DFT results

We ran PET-MAD-S 1.6 (machine-learned potential) on K5H4F [Immm] and found that its shear modulus (VRH average) is 13.26 GPa, its VRH-averaged elastic modulus E is 31.73 GPa, its Poisson's ratio (Voigt–Reuss–Hill average) is 0.196, its longitudinal acoustic velocity (polycrystalline average) is 4.549 km s⁻¹, its isotropic aggregate VS is 2.796 km s⁻¹ and its Debye temperature from elastic constants is 330.9 K.